We ran r²SCAN on BaMgAg2In2 (P-3m1, #164) and found that its crystal density is 6.309 g/cm^3, its average nearest-neighbor distance is 2.969 angstrom, its a-axis lattice constant is 4.771 angstrom, its cell length c is 8.106 angstrom and its average distance from the Ba site to its 14 nearest neighbors is 3.830 angstrom. When Ga2C (P6_3/mmc, #194) is calculated with r²SCAN, the crystal density is 6.135 g/cm^3, the average nearest-neighbor distance is 2.135 angstrom, the a-axis lattice constant is 3.220 angstrom, the cell length c is 9.131 angstrom and the average distance from the Ga site to its 3 nearest neighbors is 2.135 angstrom.